Simulation summary

1. carborundum [F-43m], B_C substitutional defect at a 90° Shockley partial with C core, Burgers vector 1/6⟨112⟩, line along ⟨110⟩, glide plane (111), core structure: glide set, with the double-period reconstruction, one defect per 12.3 Å of line: r²SCAN distance from B to its nearest atom (in the bulk, charge -1) 1.91 Å, Löwdin charge of B (in the bulk, charge -1) -1.14 e
2. zirconium [P63/mmc], B interstitial at a prismatic ⟨a⟩ edge dislocation, Burgers vector 1/3⟨11-20⟩, line along [0001], glide plane (1-100), one defect per 10.2 Å of line: GGA-PBEsol distance from B to its nearest atom (in the bulk) 2.32 Å, Löwdin charge of B (in the bulk) -0.78 e